Formula  Space group  Case  Method  Result
monoclinic Ir$_{2}$CoNi$_{5}$Si$_{8}$  Pm, monoclinic  +4.5% biaxial strain parallel to (001), zero out-of-plane strain  PBE  avg. NN distance r$_{NN}$ 2.359 Å; smallest first-neighbour distance of silicon 2.322 Å; maximum first-shell Si–neighbour separation r$_{max}$ 2.875 Å
orthorhombic Ca$_{2}$Zr$_{2}$Se$_{3}$Te$_{3}$  Amm2, orthorhombic  with the lattice vectors of Pb$_{2}$Zr$_{2}$Se$_{3}$Te$_{3}$  rev-vdW-DF2  avg. NN distance r$_{NN}$ 2.808 Å; average distance from the Ca site to its 2 nearest neighbors 2.988 Å
orthorhombic ZrV$_{3}$Si$_{8}$  C222, orthorhombic  with the lattice vectors of ZrTi$_{3}$Si$_{8}$  PBEsol  avg. NN distance r$_{NN}$ 2.554 Å; first-shell ⟨d⟩ at the V site 2.804 Å
orthorhombic perovskite LaInO$_{3}$  -  uniaxial ε_[010] = +1.5%, ε$_{⊥}$ = 0  PBE  avg. NN distance r$_{NN}$ 2.241 Å; smallest first-neighbour distance of oxygen 2.190 Å; maximum first-shell O–neighbour separation r$_{max}$ 2.501 Å
trigonal Mg$_{4}$SnSiO$_{8}$  P3m1, trigonal  uniaxial ε_[0001] = +1.5%, ε$_{⊥}$ = 0  PBEsol  avg. NN distance r$_{NN}$ 1.870 Å; smallest first-neighbour distance of silicon 1.663 Å; maximum first-shell Si–neighbour separation r$_{max}$ 1.667 Å
rhombohedral BePbAs$_{2}$  R3m, rhombohedral  uniaxial ε_[11-20] = -3.6%, ε$_{⊥}$ = 0  PBE  avg. NN distance r$_{NN}$ 2.404 Å; smallest first-neighbour distance of beryllium 2.302 Å; maximum first-shell Be–neighbour separation r$_{max}$ 2.346 Å
SnSSe  -  2D form, with the lattice vectors of PtSSe  PBEsol  avg. NN distance r$_{NN}$ 2.595 Å; thickness excluding van der Waals radii 3.132 Å; average distance from the Sn site to its 6 nearest neighbors 2.610 Å
NaCl-type SrTe  -  -3.6% biaxial strain parallel to (111), zero out-of-plane strain  PBEsol  avg. NN distance r$_{NN}$ 3.225 Å; smallest first-neighbour distance of tellurium 3.225 Å; maximum first-shell Te–neighbour separation r$_{max}$ 3.225 Å